Computed values

BaSnGe3O9 [P-6c2, hexagonal] was studied in the Bethe-Salpeter equation (on r2SCAN's bands), where its first bright exciton's total oscillator strength equals 0.23 per nm³, its singlet–triplet exchange splitting of the lowest exciton equals 160.8 meV, its lowest bright exciton oscillator strength for optimally polarised light equals 0.7 per nm³, its lowest singlet exciton binding energy from the Bethe–Salpeter equation equals 0.632 eV, its E(first bright exciton) − E(S1) equals 118 meV and its E(first non-dark singlet) − E(S1) equals 118 meV.
Within the Bethe-Salpeter equation (on r2SCAN's bands), the cesium cadmium bromide Cs3CdBr5 [I4/mcm, tetragonal] is found to have a first bright exciton's total oscillator strength of 0.64 per nm³, a singlet–triplet exchange splitting of the lowest exciton of 274.7 meV, a lowest bright exciton oscillator strength for optimally polarised light of 1.0 per nm³, a lowest singlet exciton binding energy from the Bethe–Salpeter equation of 0.604 eV and an E(first bright exciton) − E(S1) of 0.000 meV.
the chromium fluoride CrF6 [R-3, rhombohedral] was studied in the Bethe-Salpeter equation (on r2SCAN's bands), where its first bright exciton's total oscillator strength equals 0.11 per nm³, its singlet–triplet exchange splitting of the lowest exciton equals 596.7 meV, its lowest singlet exciton binding energy from the Bethe–Salpeter equation equals 3.037 eV and its E(first bright exciton) − E(S1) equals 689 meV.
the potassium chloride KCl was studied in the Bethe-Salpeter equation (on r2SCAN's bands), where its first bright exciton's total oscillator strength equals 9.86 per nm³, its singlet–triplet exchange splitting of the lowest exciton equals 163.5 meV, its lowest singlet exciton binding energy from the Bethe–Salpeter equation equals 1.190 eV and its E(first bright exciton) − E(S1) equals 0.000 meV. In experiments on it, the exciton binding energy is 0.9 eV (tightly bound (Frenkel) exciton).
Within the Bethe-Salpeter equation (on r2SCAN's bands), Ba2PbB6O12 [R-3c] is found to have a first bright exciton's total oscillator strength of 2.31 per nm³, a singlet–triplet exchange splitting of the lowest exciton of 679.0 meV, a lowest bright exciton oscillator strength for optimally polarised light of 3.5 per nm³, a lowest singlet exciton binding energy from the Bethe–Salpeter equation of 1.119 eV, an E(first bright exciton) − E(S1) of 0.000 meV and an E(first non-dark singlet) − E(S1) of 0.000 meV.
Within the Bethe-Salpeter equation (on r2SCAN's bands), the lithium thallium scandium chloride LiTl2ScCl6 [Fm-3m, cubic] is found to have a first bright exciton's total oscillator strength of 2.09 per nm³, a singlet–triplet exchange splitting of the lowest exciton of 117.3 meV, a lowest bright exciton oscillator strength for optimally polarised light of 2.1 per nm³, a lowest singlet exciton binding energy from the Bethe–Salpeter equation of 1.258 eV and an E(first bright exciton) − E(S1) of 363 meV.
the cadmium chloride CdCl2 [R-3m, rhombohedral] was studied in the Bethe-Salpeter equation (on r2SCAN's bands), where its first bright exciton's total oscillator strength equals 0.91 per nm³, its singlet–triplet exchange splitting of the lowest exciton equals 182.7 meV, its lowest singlet exciton binding energy from the Bethe–Salpeter equation equals 0.672 eV and its E(first bright exciton) − E(S1) equals 188 meV. In the lab, it shows an exciton binding energy of 0.5 eV.
rock-salt CaO [Fm-3m] was studied in the Bethe-Salpeter equation (on r2SCAN's bands), where its first bright exciton's total oscillator strength equals 7.84 per nm³, its singlet–triplet exchange splitting of the lowest exciton equals 50.5 meV, its lowest bright exciton oscillator strength for optimally polarised light equals 7.8 per nm³, its lowest singlet exciton binding energy from the Bethe–Salpeter equation equals 0.586 eV and its E(first bright exciton) − E(S1) equals 9 meV.
the copper niobium oxide Cu2Nb8O21 [C2/m, monoclinic] was studied in the Bethe-Salpeter equation (on r2SCAN's bands), where its first bright exciton's total oscillator strength equals 0.28 per nm³, its singlet–triplet exchange splitting of the lowest exciton equals 12.8 meV, its lowest bright exciton oscillator strength for optimally polarised light equals 0.8 per nm³, its lowest singlet exciton binding energy from the Bethe–Salpeter equation equals 0.280 eV, its E(first bright exciton) − E(S1) equals 81 meV and its E(first non-dark singlet) − E(S1) equals 81 meV.
Within the Bethe-Salpeter equation (on r2SCAN's bands), K2TeI2Br4 [I4/m] is found to have a first bright exciton's total oscillator strength of 0.26 per nm³, a singlet–triplet exchange splitting of the lowest exciton of 859.5 meV, a lowest singlet exciton binding energy from the Bethe–Salpeter equation of 0.580 eV and an E(first bright exciton) − E(S1) of 0.000 meV.
GeF2 [Pnma, orthorhombic] was studied in the Bethe-Salpeter equation (on r2SCAN's bands), where its first bright exciton's total oscillator strength equals 8.50 per nm³, its singlet–triplet exchange splitting of the lowest exciton equals 1247.7 meV, its lowest singlet exciton binding energy from the Bethe–Salpeter equation equals 1.236 eV and its E(first bright exciton) − E(S1) equals 35 meV.
Within the Bethe-Salpeter equation (on r2SCAN's bands), LiSn(NH2)3 [P2_1/c, monoclinic] is found to have a first bright exciton's total oscillator strength of 2.35 per nm³, a singlet–triplet exchange splitting of the lowest exciton of 672.4 meV, a lowest bright exciton oscillator strength for optimally polarised light of 7.1 per nm³, a lowest singlet exciton binding energy from the Bethe–Salpeter equation of 0.794 eV, an E(first bright exciton) − E(S1) of 0.000 meV and an E(first non-dark singlet) − E(S1) of 0.000 meV.
Within the Bethe-Salpeter equation (on r2SCAN's bands), the cesium indium aluminum fluoride Cs2InAlF6 [Fm-3m, cubic] is found to have a first bright exciton's total oscillator strength of 13.42 per nm³, a singlet–triplet exchange splitting of the lowest exciton of 1863.4 meV, a lowest bright exciton oscillator strength for optimally polarised light of 13.4 per nm³, a lowest singlet exciton binding energy from the Bethe–Salpeter equation of 1.438 eV, an E(first bright exciton) − E(S1) of 0.000 meV and an E(first non-dark singlet) − E(S1) of 0.000 meV.
Within the Bethe-Salpeter equation (on r2SCAN's bands), CeCd(PO4)2 [I-4m2, tetragonal] is found to have a first bright exciton's total oscillator strength of 0.13 per nm³, a singlet–triplet exchange splitting of the lowest exciton of 98.5 meV, a lowest bright exciton oscillator strength for optimally polarised light of 0.4 per nm³, a lowest singlet exciton binding energy from the Bethe–Salpeter equation of 1.092 eV and an E(first bright exciton) − E(S1) of 0.000 meV.
Within the Bethe-Salpeter equation (on r2SCAN's bands), TlSe-type KInS2 is found to have a first bright exciton's total oscillator strength of 0.62 per nm³, a singlet–triplet exchange splitting of the lowest exciton of 104.0 meV, a lowest bright exciton oscillator strength for optimally polarised light of 0.9 per nm³, a lowest singlet exciton binding energy from the Bethe–Salpeter equation of 0.204 eV, an E(first bright exciton) − E(S1) of 0.000 meV and an E(first non-dark singlet) − E(S1) of 0.000 meV.
Within the Bethe-Salpeter equation (on r2SCAN's bands), the cesium lithium scandium iodide Cs2LiScI6 [P-3m1, trigonal] is found to have a first bright exciton's total oscillator strength of 0.23 per nm³, a singlet–triplet exchange splitting of the lowest exciton of 34.1 meV, a lowest bright exciton oscillator strength for optimally polarised light of 0.3 per nm³, a lowest singlet exciton binding energy from the Bethe–Salpeter equation of 0.862 eV and an E(first bright exciton) − E(S1) of 171 meV.
Within the Bethe-Salpeter equation (on r2SCAN's bands), the cesium cerium bromide Cs2CeBr6 [P-3m1, trigonal] is found to have a first bright exciton's total oscillator strength of 0.12 per nm³, a singlet–triplet exchange splitting of the lowest exciton of 2.3 meV, a lowest bright exciton oscillator strength for optimally polarised light of 0.2 per nm³, a lowest singlet exciton binding energy from the Bethe–Salpeter equation of 1.435 eV and an E(first bright exciton) − E(S1) of 291 meV.
CsSbF6 [R-3] was studied in the Bethe-Salpeter equation (on r2SCAN's bands), where its first bright exciton's total oscillator strength equals 2.14 per nm³, its singlet–triplet exchange splitting of the lowest exciton equals 376.0 meV, its lowest bright exciton oscillator strength for optimally polarised light equals 3.2 per nm³, its lowest singlet exciton binding energy from the Bethe–Salpeter equation equals 3.341 eV and its E(first bright exciton) − E(S1) equals 857 meV.
vacancy-ordered double perovskite Cs2ZrI6 was studied in the Bethe-Salpeter equation (on r2SCAN's bands), where its first bright exciton's total oscillator strength equals 1.68 per nm³, its singlet–triplet exchange splitting of the lowest exciton equals 133.5 meV, its lowest singlet exciton binding energy from the Bethe–Salpeter equation equals 0.865 eV and its E(first bright exciton) − E(S1) equals 323 meV.
Within the Bethe-Salpeter equation (on r2SCAN's bands), LiNbO3-type ZnTiO3 [R3c] is found to have a first bright exciton's total oscillator strength of 1.32 per nm³, a singlet–triplet exchange splitting of the lowest exciton of 99.6 meV, a lowest singlet exciton binding energy from the Bethe–Salpeter equation of 0.596 eV and an E(first bright exciton) − E(S1) of 101 meV.
Within the Bethe-Salpeter equation (on r2SCAN's bands), CsRh(SeO4)2 [P-3] is found to have a first bright exciton's total oscillator strength of 0.99 per nm³, a singlet–triplet exchange splitting of the lowest exciton of 537.9 meV, a lowest bright exciton oscillator strength for optimally polarised light of 1.5 per nm³, a lowest singlet exciton binding energy from the Bethe–Salpeter equation of 2.059 eV and an E(first bright exciton) − E(S1) of 1588 meV.
Within the Bethe-Salpeter equation (on r2SCAN's bands), Nb2SbO7F [Cmmm, orthorhombic] is found to have a first bright exciton's total oscillator strength of 2.10 per nm³, a lowest bright exciton oscillator strength for optimally polarised light of 6.3 per nm³, a lowest singlet exciton binding energy from the Bethe–Salpeter equation of 0.266 eV and an E(first bright exciton) − E(S1) of 0.000 meV.
Within the Bethe-Salpeter equation (on r2SCAN's bands), CsHBrCl [Ima2, orthorhombic] is found to have a first bright exciton's total oscillator strength of 1.55 per nm³, a singlet–triplet exchange splitting of the lowest exciton of 894.3 meV, a lowest bright exciton oscillator strength for optimally polarised light of 4.7 per nm³, a lowest singlet exciton binding energy from the Bethe–Salpeter equation of 0.936 eV, an E(first bright exciton) − E(S1) of 0.000 meV and an E(first non-dark singlet) − E(S1) of 0.000 meV.
Within the Bethe-Salpeter equation (on r2SCAN's bands), Rb3NbS4 [Pnma] is found to have a first bright exciton's total oscillator strength of 0.28 per nm³, a singlet–triplet exchange splitting of the lowest exciton of 229.6 meV, a lowest bright exciton oscillator strength for optimally polarised light of 0.9 per nm³, a lowest singlet exciton binding energy from the Bethe–Salpeter equation of 1.380 eV, an E(first bright exciton) − E(S1) of 286 meV and an E(first non-dark singlet) − E(S1) of 286 meV.
LiInSiO4 olivine was studied in the Bethe-Salpeter equation (on r2SCAN's bands), where its first bright exciton's total oscillator strength equals 0.59 per nm³, its singlet–triplet exchange splitting of the lowest exciton equals 85.9 meV, its lowest bright exciton oscillator strength for optimally polarised light equals 1.8 per nm³, its lowest singlet exciton binding energy from the Bethe–Salpeter equation equals 0.563 eV, its E(first bright exciton) − E(S1) equals 309 meV and its E(first non-dark singlet) − E(S1) equals 309 meV.
Within the Bethe-Salpeter equation (on r2SCAN's bands), CsUO3Cl [P2_1/m, monoclinic] is found to have a first bright exciton's total oscillator strength of 0.16 per nm³, a singlet–triplet exchange splitting of the lowest exciton of 605.3 meV, a lowest bright exciton oscillator strength for optimally polarised light of 0.5 per nm³, a lowest singlet exciton binding energy from the Bethe–Salpeter equation of 1.606 eV and an E(first bright exciton) − E(S1) of 154 meV.
Within the Bethe-Salpeter equation (on r2SCAN's bands), CsNb(AsO4)2 [C2/m, monoclinic] is found to have a first bright exciton's total oscillator strength of 0.19 per nm³, a singlet–triplet exchange splitting of the lowest exciton of 74.9 meV, a lowest bright exciton oscillator strength for optimally polarised light of 0.6 per nm³, a lowest singlet exciton binding energy from the Bethe–Salpeter equation of 1.081 eV and an E(first bright exciton) − E(S1) of 183 meV.
the barium magnesium tantalum oxide Ba3MgTa2O9 [P-3m1, trigonal] was studied in the Bethe-Salpeter equation (on r2SCAN's bands), where its first bright exciton's total oscillator strength equals 1.41 per nm³, its singlet–triplet exchange splitting of the lowest exciton equals 220.6 meV, its lowest bright exciton oscillator strength for optimally polarised light equals 2.1 per nm³, its lowest singlet exciton binding energy from the Bethe–Salpeter equation equals 0.786 eV, its E(first bright exciton) − E(S1) equals 283 meV and its E(first non-dark singlet) − E(S1) equals 118 meV.
the lithium magnesium indium chloride Li6Mg5In4Cl20 [I4/mmm, tetragonal] was studied in the Bethe-Salpeter equation (on r2SCAN's bands), where its first bright exciton's total oscillator strength equals 2.32 per nm³, its singlet–triplet exchange splitting of the lowest exciton equals 728.9 meV, its lowest bright exciton oscillator strength for optimally polarised light equals 3.5 per nm³, its lowest singlet exciton binding energy from the Bethe–Salpeter equation equals 0.464 eV, its E(first bright exciton) − E(S1) equals 0.000 meV and its E(first non-dark singlet) − E(S1) equals 0.000 meV.
Li14P2O3N6 [P-3] was studied in the Bethe-Salpeter equation (on r2SCAN's bands), where its first bright exciton's total oscillator strength equals 2.61 per nm³, its singlet–triplet exchange splitting of the lowest exciton equals 76.7 meV, its lowest bright exciton oscillator strength for optimally polarised light equals 3.9 per nm³, its lowest singlet exciton binding energy from the Bethe–Salpeter equation equals 0.890 eV, its E(first bright exciton) − E(S1) equals 167 meV and its E(first non-dark singlet) − E(S1) equals 167 meV.
hexagonal GeO2 was studied in the Bethe-Salpeter equation (on r2SCAN's bands), where its first bright exciton's total oscillator strength equals 0.23 per nm³, its singlet–triplet exchange splitting of the lowest exciton equals 262.5 meV, its lowest bright exciton oscillator strength for optimally polarised light equals 0.3 per nm³, its lowest singlet exciton binding energy from the Bethe–Salpeter equation equals 0.702 eV and its E(first bright exciton) − E(S1) equals 0.000 meV.
Within the Bethe-Salpeter equation (on r2SCAN's bands), the cesium cerium chloride Cs2CeCl6 [P-3m1, trigonal] is found to have a first bright exciton's total oscillator strength of 0.14 per nm³, a singlet–triplet exchange splitting of the lowest exciton of 2.6 meV, a lowest singlet exciton binding energy from the Bethe–Salpeter equation of 1.884 eV and an E(first bright exciton) − E(S1) of 314 meV.